Computed values

Crystal	Case	Method	Remark	Si 2p core-level shift relative to the mean binding energy inside defect-free Si [eV]	Initial-state contribution to the Si 2p core-level shift relative to the mean line position inside the defect-free Si [eV]	Core-hole relaxation contribution to the Si 2p photoelectron binding-energy shift, with zero at the mean line inside the defect-free silicon [eV]
Si(111) with an overlayer of SiO$_{2}$	Si atom (bonded to 4 Si at 2.36 to 2.53 Å; 4.2 Å from the defect's centre; 7.1 Å into the Si from the interface) at interstitial H (charge -1; 8.5 Å into the Si from the interface) in a stack	PBEsol ΔSCF on HSE06 geometries	atoms' shifts narrowly missed their lab check; one small model of the interface; the frozen core made Si's shifts 12% too large in test molecules	-0.66	-0.57	-0.09